{"formula": "S-doped Σ7 (321)[-111] symmetric tilt grain boundary of bcc Mo", "case": "1.08 solute atoms per nm²", "xc": "PBEsol", "remark": "the same calculation in r2SCAN missed its lab check", "segregation energy from its most stable site in bulk Mo (negative if bound) (most stable site) [eV]": -2.17}